regular C-C bond with added F near the interface of SiO2 on the polar faces of 4H-SiC (model 4), interface 1 (SiO₂ on the silicon face, (0001), of 4H-SiC), 1.1 Å into the 4H-SiC by DFT-HSE06 (remark: one site in one model; the passivant doesn't stay bonded at the defect; not checked against measurements) => passivation energy (negative if exothermic) relative to molecular F₂, for EF at the 4H-SiC mid-gap -1.80 eV, passivation reaction energy (negative if exothermic) from HF, releasing 1/2 H2 (Fermi level at mid-gap of 4H-SiC) 1.10 eV
amorphous SiO2 with 4.1 OH per nm², CF3COOH adsorbed, 1.45 nm² cell, gas at 10 Pa by transition-state theory on r2SCAN+rVV10 (remark: not checked against measurements; one patch of a glass that a learned potential made; the slab has a lower form) => log10 θ_mol,eq (fractional, non-reactive) at 250 °C -4.5
Cl–Mo pair (neutral atoms, isolated), lowest electronic state found, relative to the separated-atom limit by scalar-relativistic ωB97M-V (remark: not checked against measurements) => pair potential V(r) at r = 2 Å -2.969 eV
gas-phase reaction Pt(Me-amd)2 + H2O → Pt(OH)(Me-amd) + HMe-amd, Me-amd: N,N'-dimethylacetamidinato by CCSD(T)//PBE0-D3(BJ) (remark: not checked against measurements; the saddle lies below the separated products; the barrier from the reactants' complex may be much higher) => apparent enthalpy barrier of the single step at 298 K, relative to infinitely separated reactants 75.2 kJ/mol